## Sn4SiGe5 (Cm), Sb substituting for Sn (site 2 of 4), 1 in 12
optB88-vdW results
density of electronic states g(E) within roughly 0.4 eV on either side of the Fermi level: 0.154 states/eV per atom

## (100) PtCo2W surface (I-4m2), 3.7 Å thick
r2SCAN results
total magnetic moment per atom: 0.9 μB per atom

## magnesium orthovanadate (Cmce), Bi atom occupying a Mg lattice site (Bi_Mg) (site 2 of 2), 1 out of 6
LDA results
total spin magnetic moment of the cell: 1 μ_B
maximum local spin moment: 0.407 μ_B

## lutetium trihydride (P-3c1), Ca atom occupying a Lu lattice site (Ca_Lu), 1 out of 6
PBEsol results
substitution energy E_sub: 1.7 eV

## CdI2-type zirconium ditelluride, Na atom occupying a Zr lattice site (Na_Zr), 1 out of 9
HISS results
density of electronic states g(E) within roughly 0.4 eV on either side of the Fermi level: 0.281 states/eV per atom

## PtWNb14 (Cmmm)
r2SCAN+SOC results
density of electronic states g(E) within roughly 0.4 eV on either side of the Fermi level: 0.990 states/eV per atom

## ZnAg2Cl4 (I-4), neutral antisite Ag on the Zn sublattice (Ag_Zn), 35-atom cell, chemical potentials of the pure elements
SOGGA11 results
remark: doubtful: it includes the strain energy of another functional's geometry
defect formation enthalpy ΔH_f: 2.8 eV

## WMnAl2O8 (Cmmm), neutral antisite Mn on the Al sublattice (Mn_Al), 48-atom supercell
rMS-RPBEl results
calculated largest E_g near the Fermi energy: 0.746 eV
calculated electronic gap between occupied and empty levels: 0.000 eV